Calculated properties

Ca1 Pd6 Si4 (space group P-6m2, #187) was studied in r2SCAN, where its principal component of the electric field gradient at the calcium site equals -1.47 ×10²¹ V/m², its η of the EFG at Ca equals 0.00, its magnitude of e²qQ/h at the Ca site equals 1.45 MHz and its highest ν_NQR(Ca) equals 0.311 MHz.
Pt3 Sc2 Y1 (space group P4/mmm, #123) was studied in r2SCAN, where its number of 4d electrons per yttrium atom in filled states equals 2.1, its yttrium 4d band centre (filled states only, Fermi level at zero) equals -2.96 eV, its number of 3d electrons per scandium atom in filled states equals 1.8, its scandium 3d band centre (filled states only, Fermi level at zero) equals -3.06 eV, its number of 5d electrons per platinum atom in filled states equals 9.0 and its platinum 5d band centre (filled states only, Fermi level at zero) equals -3.68 eV.
Within r2SCAN, As1 H1 Zr1 (space group P-6m2, #187) is found to have a R at λ = 450 nm of 49 %, a R at λ = 550 nm of 52 %, a R at λ = 633 nm of 47 % and a R at λ = 650 nm of 46 %.
RuIr5Ga4 (space group P4/mmm) was studied in r2SCAN, where its minimum Ir–Ga interatomic distance equals 2.62 Å and its minimum Ru–Ir interatomic distance equals 2.70 Å.
Ni1 P1 Rb1 S4 (space group I4/mcm, #140) was studied in r2SCAN+rVV10, where its VBM-referenced center of mass of the occupied S 3p partial DOS equals -3.39 eV.
Al4 Cu1 Pd1 Y2 (space group Amm2, #38) was studied in r2SCAN, where its number of 4d electrons per yttrium atom in filled states equals 2.2, its yttrium 4d band centre (filled states only, Fermi level at zero) equals -2.34 eV, its number of 4d electrons per palladium atom in filled states equals 9.2, its palladium 4d band centre (filled states only, Fermi level at zero) equals -4.15 eV, its number of 3d electrons per copper atom in filled states equals 9.7 and its copper 3d band centre (filled states only, Fermi level at zero) equals -3.81 eV.
Within r2SCAN shifted to the HSE06 gap + spin-orbit coupling, Cs3Pb2Cl4F3 (space group Imm2) is found to have a refractive index na at 589 nm of 1.73, an index of refraction along b at a wavelength of 589 nm of 1.81 and a refractive index at 589 nm for light polarized along c of 1.96.
Fe1 Nb2 Ru1 Sb2 (space group Pm, #6) was studied in HSE06, where its calculated minimum direct energy gap equals 1.02 eV, its calculated band gap with SOC equals 1.02 eV and its calculated direct gap Eg,dir with spin-orbit coupling included equals 1.02 eV.
In1 Mo1 Sn1 (space group Fddd, #70) was studied in r2SCAN, where its ρλ along the worst axis equals 35.9 ×10⁻¹⁶ Ω m².
Within r2SCAN, CuMg14AlO16 (space group P4/mmm) is found to have an electron band mass of 0.37 m_e.
Within r2SCAN, Pt2 Ru1 V1 (space group Pmmn, #59) is found to have a minimum V–Ru interatomic distance of 2.66 Å and a Pt–Pt nearest-neighbor distance of 2.70 Å.
Au5 Ga3 Sr2 (space group Ibam, #72) was studied in r2SCAN, where its minimum Au–Ga interatomic distance equals 2.53 Å and its minimum Sr–Au interatomic distance equals 3.19 Å.
Within r2SCAN, TlInGeF6 (space group P3m1) is found to have an electron effective mass in the ab plane of 0.50 m_e and an electron effective mass along c of 0.71 m_e.
Within r2SCAN, In1 Ni2 Zr2 (space group Cmmm, #65) is found to have a ρλ along the worst axis of 23.0 ×10⁻¹⁶ Ω m².
CaAgGa3 (space group Cmcm) was studied in r2SCAN, where its hyperbolic bandwidth equals 0.00 eV and its average interband ε₂ between 800 and 2500 nm equals 38.
Br1 Se1 Si1 (space group P2/m, #10) was studied in r2SCAN+rVV10, where its average volume per atom equals 28.7 Å3/atom.